First-principles data

## orthorhombic Zr₃GeO₈ in Amm2
PBEsol results
electron effective mass: 0.75 m0

## VS₂, sheet
HSEsol results
valence band maximum below the vacuum level: 6.70 eV

## trigonal CaGe₂ in P3̄m1
PBE results
E_form: -0.47 eV/atom

## cubic MgPb₂TeO₆, (001)-plane biaxial strain: +1.5%
B3LYP results
remark: doubtful: the step to a band edge, which was taken from another method's bands, may not hold here
theoretical band-gap energy: 4.31 eV